crystal & space group & system & functional & remark & result \\
\hline
HfSnS$_{2}$Te$_{2}$ & Imma & - & rev-vdW-DF2 & - & lowest optical phonon at the zone centre (negative if imaginary) 33.59 cm⁻¹ \\
TiSe3 & Cmcm & +2.4% biaxial strain in the (010) plane & HSE06+D3(BJ) & - & calculated band gap 0.52 eV \\
Ge$_{2}$Te$_{5}$ & C2/m & +5.4% shear deformation between [100] and [010] & optPBE-vdW & doubtful: the gap is so narrow that the bands may be crossed or inverted & calculated smallest direct gap 0.137 eV \\
Ag$_{2}$CdSiS$_{3}$Te & Cm & +2.4% biaxial strain parallel to (001) & HSE06 & - & calculated band gap 1.46 eV \\
NaHg$_{2}$GaSe$_{3}$S & Cm & same cell size and shape as AgHg$_{2}$GaSe$_{3}$S & HSE06 & - & calculated band gap 1.41 eV \\
MgAg$_{2}$SnS$_{4}$ & P$\bar{4}$2m & - & HSE06 & - & calculated band gap 1.70 eV \\
TiSn2S2Te2Se2 & C2/m & -2% biaxial strain in the (100) plane & r2SCAN+D3(BJ) & - & density of states within about 0.2 eV of the Fermi level 0.265 states/eV per atom; energy relative to the unstrained cell 3.692 meV/atom; mean in-plane stress, positive in tension -1.087 GPa \\
cesium tin fluoride & R3c & - & r²SCAN & - & formation energy -2.68 eV per atom \\
Ga$_{2}$Al$_{4}$P$_{3}$Sb$_{3}$ & P$\bar{4}$m2 & -2.4% biaxial strain parallel to (001) & r²SCAN & - & volume 23.9 Å³ per atom \\
UB$_{2}$C & R$\bar{3}$m & - & MACE-MPA-0 (machine-learned potential) & without LO-TO splitting & highest zone-center phonon 1328 cm⁻¹ \\
Ga$_{2}$Al$_{4}$P$_{3}$As$_{3}$ & P3m1 & - & PBEsol+D3(BJ) & - & calculated band gap 1.13 eV \\
MgAl$_{2}$P$_{2}$ & P6$_{3}$/mmc & - & PET-OMAD-S (machine-learned potential) & - & bulk modulus 71 GPa \\